* LiAgUF8 (I-4m2, no. 119): HISS (remark: doubtful: the cell and its end members may not have kept one structure) excess enthalpy over a mechanical mixture of I4/mmm Ag2UF8 and I4/mmm Li2UF8 27.84 meV atom⁻¹